First-principles data

When the gas-phase dissociative ionization e⁻ + SbF → Sb⁺ + F + 2 e⁻ is calculated with ωB97M-V//ωB97X-D3(BJ) (remark: not checked against measurements; an atom's spin-orbit lowering may be too small), the thermodynamic energy threshold E$_{thr}$ at 0 K is 12.75 eV.
We ran HSE06 on r2SCAN geometries on an O atom (bonded to 1 In and 2 Ga; 2.71 Å from the defect) at interstitial H (charge -1; as a hydroxyl; nearest metals Ga at 2.2 Å, In at 2.5 Å, Zn at 2.6 Å, Ga at 2.7 Å and Ga at 2.8 Å) in non-crystalline InGaZnO$_{4}$ formed by cooling at 3 kelvin per picosecond (remark: such values missed their lab check; a learned potential made the glass; it may ionize in a larger cell; metals trap two of the electrons, and in HSE06 such forms are almost never as stable as charge +1; includes a lasting rearrangement of the glass) and found that its ¹⁷O NMR quadrupolar coupling parameter C_Q is 6.45 MHz.
When the reaction [C6H6N]* + Mo(NtBu)2(NMe2)2 → NMe2* + [C6H6N]Mo(NtBu)2(NMe2) (Mo(NtBu)2(NMe2)2 = bis(tert-butylimido)bis(dimethylamido)molybdenum) at a full inhibitor layer of aniline (bound by aniline + OH* → C6H6N* + H2O; 4.5 per nm²) on amorphous Al$_{2}$O$_{3}$ surface with an OH density of 7.2 nm⁻² (1.11 nm² supercell, gas pressure 10 Pa) is calculated with transition-state theory on r2SCAN+rVV10 (remark: not checked against measurements; a higher saddle may lie on the way; a surface atom is drawn up, over an unknown barrier; an inhibitor lifts off the surface, over an unknown barrier; crowded by its periodic images; from a constrained structure, not a true saddle; includes a rearrangement of the surface; one patch of a glass that a learned potential made; the slab has a lower form; the top may be a constrained point on the way into the layer; with estimated vibrations), the Arrhenius activation energy of the reaction from the adsorbed state at 250 °C is 3.40 eV, the log10 of the frequency factor for reaction of the adsorbed molecule in s⁻¹ at 250 °C is 10.2 and the log10(k/s⁻¹) from the adsorbed state at 250 °C is -22.6.
We ran CCSD(T)//PBE0-D3(BJ) on the gas-phase reaction TeClI → TeCl + I (remark: spin-orbit coupling is treated only roughly) and found that its enthalpy of bond dissociation at 298 K is 152.7 kJ mol⁻¹.
When a slab model of the monoclinic ZrO$_{2}$ (-101) surface (P21/c, free-standing, 10 cation layers) (uncovered surfaces) is calculated with one-shot HSE06 on r2SCAN+rVV10 orbitals and geometries (remark: not checked against measurements; the k-mesh can miss a band edge), the mean electron affinity χ of the two faces, referenced to the bulk conduction band minimum is 1.98 eV.
When a surface Ir atom (bonded to H and 9 Ir, and to C of the adsorbate; level with the adsorbate-free surface's top heavy atom) beside reacted BMe3 (split into C2H6B (on Ir) and CH3 (on Ir)) on bare Ir(111) (coverage 0.98 per nm²) is calculated with r2SCAN on r2SCAN+rVV10 geometries (remark: other products may be lower), the ground-state Bader charge of Ir is 0.02 e and the atoms-in-molecules (AIM) charge on Ir with the core vacancy present and its charge counted is -0.14 e.
We ran PBE0-D3(BJ)//ωB97X-D3(BJ) on the gas-phase reaction HfCpCl3 + SiF(OSiH3)3 → HfCpCl2F + SiCl(OSiH3)3 (second reactant: a molecular model of a fluoride; surface modeled: silica) (remark: not checked against measurements) and found that its molar reaction enthalpy Δ$_{r}$H at T = 298 K is 34.7 kJ mol⁻¹.
We ran ωB97M-V//ωB97X-D3(BJ) on the gas-phase dissociation LuBr2⁺ → LuBr + Br⁺ (remark: not checked against measurements) and found that its dissociation energy D_0 is 8.46 eV.
We ran r2SCAN-D4//ωB97X-D3(BJ) on gaseous CF3CH=CHF (name: (E)-1,3,3,3-tetrafluoropropene) (remark: not checked against measurements; the ion is at best metastable) and found that its vertical electron detachment energy of the anion is 1.05 eV.
We ran TASK on r2SCAN geometries on cubic SiC (3C, F-43m) with 3.12% of the silicon atoms replaced by antimony (1.5×10²¹ cm⁻³) (periodic charge-neutral doping, pristine r2SCAN lattice constants, SOC not included) (remark: not checked against measurements) and found that its ε$_{F}$ − ε$_{c}$ is 0.681 eV.
We ran HSE on an interstitial carbon atom (C$_{i}$) in beta-Si$_{3}$N$_{4}$ (charge 0, spin 1, about Cs symmetry, nucleus: N with 1 C at 1.40 Å, part of the defect and with the most spin) and found that its atomic p spin population ρ$_{p}$ (PAW sphere) is 1.032 electrons.
We ran ωB97X-D3(BJ) on the reactant complex of the gas-phase reaction HfCpCl3 + Si(OH)(NH2)3 → Hf(OSi(NH2)3)Cl3 + CpH (singlet; second reactant: a molecular model of a silanol on nitride; surface modeled: silicon nitride) and found that its r(Hf–C) of the scissile bond is 2.49 Å, its Hf-C Mayer bond order (bond broken by the reaction) is 1.86, its r(H–O) of the scissile bond is 0.97 Å, its H-O Mayer bond order (bond broken by the reaction) is 0.90, its d(Hf–O) for the bond formed by the reaction is 2.35 Å and its Mayer bond order of the new Hf–O bond made by the reaction is 0.33.
We ran CCSD(T)//ωB97X-D3(BJ) on the electron-induced dipolar dissociation of gaseous SnCl$_{2}$(OH)$_{2}$ into SnCl$_{2}$(OH)⁺ and OH⁻ (remark: not checked against measurements) and found that its thermodynamic energy threshold E$_{thr}$ at 0 K is 10.45 eV.
We ran optB88-vdW//rev-vdW-DF2 on the reaction Al(iPr-amd)(C2H5)2* → Al(iPr-amd)(C2H5)* + C2H5* on Al/Ni-terminated NiAl(110) (iPr-amd: N,N'-diisopropylacetamidinate) (remark: the same calculation in rev-vdW-DF2 missed its lab check) and found that its transition-state energy relative to the adsorbed reactant is 0.85 eV and its apparent activation energy relative to the gas-phase reactant is -0.29 eV.
We ran HSE06 ΔSCF on r2SCAN geometries on an O atom (neighbours In at 2.08 Å (which has 5 O), In at 2.09 Å (6 O), In at 2.21 Å (5 O); 3.62 Å from the defect) at an O vacancy holding one H (charge +1; as H on metal; the missing O was bonded to 3 In; nearest metals In at 2.1 Å, In at 2.3 Å, In at 3.1 Å, In at 3.7 Å and In at 3.9 Å) in amorphous-phase In$_{2}$O$_{3}$ (remark: not checked against measurements; a learned potential made the glass; includes a lasting rearrangement of the glass; without the cell's charged background, about 0.2 eV higher per unit of positive charge) and found that its O 1s core-level binding energy shift relative to the O average in the defect-free film is -0.27 eV.
When the Na interstitial at an extrinsic (111) SF in cubic GaAs (No. 216) (net charge +1 e) is calculated with HSE06 on r2SCAN geometries (VASP) (remark: not checked against measurements; uncertain by about 0.005 eV from the potential step across the fault), the energy of segregation from the guest's lower-energy side of the polar fault to its preferred site within or next to the fault (negative when bound) is -0.443 eV.
We ran PBEsol (partly with r2SCAN force constants) + T-matrix and Boltzmann transport on a fluorine-on-nitrogen substitution (F$_{N}$) in cubic BN (electrically neutral, 1x10^20 defects/cc) (remark: the same calculation in r2SCAN missed its lab check; from a small supercell, whose images affect the defect strongly; rough, as a distortion around the defect is nearly unstable) and found that its avg. phonon-defect relaxation rate 1/τ$_{def}$ (f = 3 THz) is 1.1 ns⁻¹, its avg. phonon-defect relaxation rate 1/τ$_{def}$ (f = 4 THz) is 8.9 ns⁻¹, its avg. phonon-defect relaxation rate 1/τ$_{def}$ (f = 6 THz) is 55 ns⁻¹, its avg. phonon-defect relaxation rate 1/τ$_{def}$ (f = 8 THz) is 17 ns⁻¹, its avg. phonon-defect relaxation rate 1/τ$_{def}$ (f = 12 THz) is 110 ns⁻¹ and its avg. phonon-defect relaxation rate 1/τ$_{def}$ (f = 16 THz) is 130 ns⁻¹.
When the gas-phase protolysis Ir(EtCp)(cod) + HI → Ir(cod)I + EtCpH (EtCpH: 1-ethylcyclopentadiene, cod: 1,5-cyclooctadiene) is calculated with ωB97M-V//ωB97X-D3(BJ) (remark: this method missed its lab check on transition metals' reaction enthalpies), the molar reaction enthalpy Δ$_{r}$H at T = 298 K is 93.3 kJ mol⁻¹, the reaction Gibbs energy Δ$_{r}$G at 100 °C and 1 bar is 71.7 kJ mol⁻¹, the reaction Gibbs energy Δ$_{r}$G at 200 °C and 1 bar is 66.1 kJ mol⁻¹, the reaction Gibbs energy Δ$_{r}$G at 300 °C and 1 bar is 60.7 kJ mol⁻¹ and the reaction Gibbs energy Δ$_{r}$G at 400 °C and 1 bar is 55.5 kJ mol⁻¹.
We ran harmonic transition-state theory on rev-vdW-DF2 on SiI$_{3}$N(CH$_{3}$)$_{2}$_ad → SiI$_{2}$N(CH$_{3}$)$_{2}$_ad + I_ad on TiSi$_{2}$(021) (C49 phase, Si termination, axes b > c > a) (remark: this method missed its lab check on barriers) and found that its log₁₀ of the forward rate constant k$_{f}$ (s⁻¹) at 200 °C is 10.4, its log₁₀ of the forward rate constant k$_{f}$ (s⁻¹) at 300 °C is 10.9, its log₁₀ of the forward rate constant k$_{f}$ (s⁻¹) at 400 °C is 11.3, its log10 of the reverse rate constant in s⁻¹ at 300 °C, per site at unit coverages is -2.9 and its log₁₀ of the surface reaction probability per collision from the gas phase at 300 °C is -0.4.
We ran r2SCAN+rVV10 on P21/c ZrO$_{2}$ doped with 6.25% Ce on cation sites, the dopants filling adjacent cation planes in turn perpendicular to the b axis of the polar phase (variable-cell relaxation to zero stress, Zr$_{30}$Ce$_{2}$O$_{64}$ supercell) (remark: not checked against measurements) and found that its direction-averaged optical permittivity is 5.02.
When self-trapped holes (a peroxide at charge +2) in amorphous Ga-Zn oxide (Ga:Zn = 1:1) (on atoms within a few Å of an O site at the top of the valence band, originally bonded to Zn at 1.90 Å, Zn at 1.91 Å, Zn at 1.93 Å) is calculated with DD-PBE0 (remark: a learned potential made the glass; not checked against measurements, and a related check on crystals missed; a single hole may be bound too weakly; one site in one model), the effective correlation energy U_eff is -0.62 eV.
We ran ωB97M-V/SMD//B3LYP-D4 with no outer waters on [GaF$_{2}$(H$_{2}$O)$_{4}$]⁺(aq) + F⁻(aq) ⇌ [GaF$_{3}$(H$_{2}$O)$_{3}$](aq) + H$_{2}$O (remark: this method missed its lab check; the method's mean absolute error on like measurements is 8.1 log units) and found that its log10 of the stability constant at 25 °C is 17.5 and its standard reaction free energy ΔG° at 25 °C is -99.7 kJ mol⁻¹.
We ran rev-vdW-DF2 on adsorbed SiH$_{4}$ on Mo(110) with preadsorbed F at 7.1 atoms/nm² (A = 1.12 nm²) (remark: the layer rearranges into a higher form than its reference, and a lower one may exist; an adsorbed state may be short-lived; it may split as it lands) and found that its shortest Si-Mo distance (adsorbate Si, surface Mo) is 2.51 Å, its shortest H-Mo distance (adsorbate H, surface Mo) is 1.82 Å and its longest intra-adsorbate Si-H bond length is 1.75 Å.
When gaseous RuClBr2 (name: dibromochlororuthenium) is calculated with ωB97M-V//ωB97X-D3(BJ), the Ru 4d AO contribution to the excess-electron MO (optimized anion) is 84 %, the Ru 5s AO contribution to the excess-electron MO (optimized anion) is 10 % and the rms radius of the added electron's orbital at the anion equilibrium geometry is 1.2 Å.